Al1 As2 Cs2 Na1 (Ibam, No. 72) / GGA-PBE / mass per unit volume 3.96 g cm⁻³ / cohesive energy per atom 2.55 eV per atom
Co6 Ni1 Rh1 (P-6m2, No. 187) / r²SCAN / mass per unit volume 9.57 g cm⁻³ / ΔE vs. competing phases 27 meV atom⁻¹ / cohesive energy per atom 4.79 eV per atom / density of states at the Fermi energy 0.83 per eV per atom
Ag1 K1 Se1 (P4/nmm, No. 129) / r²SCAN / mass per unit volume 4.80 g cm⁻³ / ΔE vs. competing phases 19 meV atom⁻¹ / cohesive energy per atom 2.89 eV per atom [experiment: density = 4.84 g/cm³ (PbFCl type, X-ray density, X-ray diffraction)]
Cd2 Ni3 O5 (R-3m, No. 166) / r2SCAN+U / mass per unit volume 7.53 g cm⁻³ / ΔE vs. competing phases 62 meV atom⁻¹
B1 Mg1 Rh3 (Pm-3m, No. 221) / r²SCAN / mass per unit volume 8.46 g cm⁻³ / density of states at the Fermi energy 0.634 per eV per atom
inverse trirutile Cr2WO6 / GGA-PBE / mass per unit volume 6.73 g cm⁻³ / ΔE vs. competing phases 12 meV atom⁻¹ / cohesive energy per atom 5.98 eV per atom [experiment: density = 6680 kg/m³]
Mn2MoO4 (C2/c) / r2SCAN+U / mass per unit volume 5.24 g cm⁻³
Mg1 Mn2 Ni8 Sc1 (P-4m2, No. 115) / r²SCAN / mass per unit volume 7.15 g cm⁻³ / ΔE vs. competing phases 41 meV atom⁻¹ / cohesive energy per atom 4.38 eV per atom / density of states at the Fermi energy 0.81 per eV per atom